First-principles data

compound & space group & system & theory & remark & Fermi contact hyperfine parameter a of ¹¹⁵In [MHz] & b(¹¹⁵In) (A∥ = a + 2b) [MHz] \\
\hline
InGaZnO4 & #10 & zinc divacancy (VZn–VZn), Ga and Zn ordered in rows, charge -1, spin 1/2, about C1 symmetry, nucleus: In with 6 O at 2.08 to 2.27 Å, 4.67 Å from the atom with the most spin & DD-PBE0 on HSE06 geometries & the isotropic part lacks core polarization & -1.05 & 0.54 \\
bixbyite In2O3 & - & In-site vacancy (VIn), charge 0, spin 1/2, on the In site with 6 O at a mean 2.19 Å, about C2 symmetry, nucleus: In with 6 O at 2.11 to 2.22 Å, 4.83 Å from the atom with the most spin, mean of 2 alike & r2SCAN on HSE06 geometries & the isotropic part lacks core polarization & -4.02 & 0.80 \\